Computed values

Q: What does DFT-r2SCAN give for Ba2Ag2O3 [C2/m]?
A: The mean separation ⟨d⟩ between silver and its 2 closest neighbors is 2.030 Å.

Q: What does DFT-HSE06 give for AgBiO2 [C2/m, No. 12]?
A: The mean separation ⟨d⟩ between silver and its 2 closest neighbors is 2.064 Å.

Q: What does HSE06+D3 give for silver metaborate (AgBO2) [C2/c, No. 15]?
A: The mean separation ⟨d⟩ between silver and its 2 closest neighbors is 2.179 Å.